Simulation summary

PtPdNi₂Si₃Ge [Pm, #6] / PBE (remark: doubtful: it includes the strain energy of another functional's geometry) / energy of mixing from PtPdNi2Ge4 and PtPdNi2Si4 in the Pm structure: 2.465 meV/atom
PtPdNi2SiGe3 [Pm] / PBE (remark: doubtful: it includes the strain energy of another functional's geometry) / energy of mixing from PtPdNi2Ge4 and PtPdNi2Si4 in the Pm structure: 8.345 meV/atom